Simulation summary

non-crystalline In–Ga–Zn oxide with [In]:[Ga]:[Zn] = 4:1:1, O atom (neighbours Ga at 1.86 Å (which has 4 O), Zn at 2.03 Å (4 O), Zn at 2.07 Å (4 O), In at 2.30 Å (4 O); 2.62 Å from the defect) at an O vacancy (charge 0; the missing O was bonded to 1 In, 1 Ga and 2 Zn; nearest metals Ga at 1.6 Å, In at 1.7 Å, Zn at 2.4 Å, Zn at 2.5 Å and Zn at 3.5 Å) / r2SCAN with a full core hole (remark: such values missed their lab check; a learned potential made the glass) / shift in the O K-edge absorption threshold with respect to the same atom without the defect 0.04 eV / O K-edge XANES centroid shift (same atom, with defect minus without) 0.17 eV
non-crystalline In–Ga–Zn oxide with [In]:[Ga]:[Zn] = 2:1:2, O atom (neighbours Zn at 1.88 Å (which has 3 O), Zn at 1.94 Å (4 O), In at 2.03 Å (6 O); 3.02 Å from the defect) at an O vacancy (charge 0; the missing O was bonded to 1 In and 3 Zn; nearest metals Zn at 1.5 Å, Zn at 1.6 Å, In at 2.0 Å, Zn at 3.1 Å and Ga at 3.6 Å) / r2SCAN with a full core hole (remark: such values missed their lab check; a learned potential made the glass) / shift in the O K-edge absorption threshold with respect to the same atom without the defect -0.29 eV / O K-edge XANES centroid shift (same atom, with defect minus without) 0.09 eV
non-crystalline In–Ga–Zn oxide with [In]:[Ga]:[Zn] = 3:1:1, O atom (of a hydroxyl; neighbours Zn at 1.99 Å (which has 4 O), In at 2.13 Å (5 O), Zn at 2.41 Å (5 O); H at 1.000 Å; 1.0 Å from the defect) at interstitial H (charge +1; as a hydroxyl; nearest metals Zn at 2.4 Å, Zn at 2.4 Å, In at 2.6 Å, Zn at 2.8 Å and Zn at 2.9 Å) / r2SCAN with half a core hole (remark: such values missed their lab check; a learned potential made the glass) / shift in the O K-edge absorption threshold with respect to the same atom without the defect 1.83 eV / O K-edge XANES centroid shift (same atom, with defect minus without) 1.48 eV
non-crystalline In–Ga–Zn oxide with [In]:[Ga]:[Zn] = 3:1:2, O atom (of a hydroxyl; neighbours In at 2.11 Å (which has 5 O), In at 2.14 Å (6 O); H at 0.988 Å; 0.99 Å from the defect) at interstitial H (charge +1; as a hydroxyl; nearest metals In at 2.4 Å, In at 2.6 Å, In at 2.8 Å, In at 2.9 Å and In at 3.4 Å) / r2SCAN with a full core hole (remark: such values missed their lab check; a learned potential made the glass) / shift in the O K-edge absorption threshold with respect to the same atom without the defect 1.67 eV / O K-edge XANES centroid shift (same atom, with defect minus without) 1.13 eV
amorphous oxide of In and Zn in the atomic ratio 1:3, O atom (neighbours Zn at 1.94 Å (which has 4 O), Zn at 1.98 Å (4 O), Zn at 1.99 Å (5 O), Zn at 2.15 Å (4 O); 3.55 Å from the defect) at an O vacancy (charge 0; the missing O was bonded to 4 Zn; nearest metals Zn at 1.5 Å, Zn at 1.9 Å, Zn at 2.2 Å, Zn at 2.3 Å and Zn at 3.3 Å) / r2SCAN with a full core hole (remark: such values missed their lab check; a learned potential made the glass; includes a lasting rearrangement of the glass) / shift in the O K-edge absorption threshold with respect to the same atom without the defect -0.20 eV / O K-edge XANES centroid shift (same atom, with defect minus without) -0.02 eV
amorphous oxide of In and Ga in the atomic ratio 3:1, O atom (of a hydroxyl; neighbours In at 2.21 Å (which has 6 O), In at 2.25 Å (6 O), In at 2.41 Å (7 O); H at 0.973 Å; 0.97 Å from the defect) at interstitial H (charge +1; as a hydroxyl; nearest metals In at 2.7 Å, In at 2.8 Å, In at 2.8 Å, Ga at 3.0 Å and In at 3.2 Å) / LAK with a full core hole on r2SCAN geometries (remark: such values missed their lab check; a learned potential made the glass; includes a lasting rearrangement of the glass) / shift in the O K-edge absorption threshold with respect to the same atom without the defect 2.00 eV / O K-edge XANES centroid shift (same atom, with defect minus without) 0.70 eV
non-crystalline In–Ga–Zn oxide with [In]:[Ga]:[Zn] = 1:3:6, O atom (neighbours Zn at 1.88 Å (which has 3 O), Ga at 1.97 Å (4 O), Zn at 2.04 Å (4 O), Zn at 2.07 Å (4 O); 2.38 Å from the defect) at an O vacancy (charge +2; the missing O was bonded to 1 Ga and 3 Zn; nearest metals Ga at 2.1 Å, Zn at 2.4 Å, Zn at 2.4 Å, Zn at 2.6 Å and Zn at 2.9 Å) / LAK with a full core hole on r2SCAN geometries (remark: such values missed their lab check; a learned potential made the glass; includes a lasting rearrangement of the glass) / shift in the O K-edge absorption threshold with respect to the same atom without the defect 0.37 eV / O K-edge XANES centroid shift (same atom, with defect minus without) -0.33 eV
amorphous oxide of In and Ga in the atomic ratio 1:1, O atom (of a hydroxyl; neighbours In at 2.07 Å (which has 4 O), In at 2.18 Å (5 O); H at 0.981 Å; 0.98 Å from the defect) at interstitial H (charge +1; as a hydroxyl; nearest metals In at 2.6 Å, In at 2.7 Å, Ga at 2.8 Å, In at 2.8 Å and Ga at 2.9 Å) / r2SCAN with a full core hole (remark: such values missed their lab check; a learned potential made the glass) / shift in the O K-edge absorption threshold with respect to the same atom without the defect 2.60 eV / O K-edge XANES centroid shift (same atom, with defect minus without) 1.15 eV